First-principles data

When VMnAl (I4mm) is calculated with GGA-PBEsol, the volume is 12 Å³ per atom.

When Nb3TiC4 (Cmmm) is calculated with r²SCAN, the volume is 11 Å³ per atom.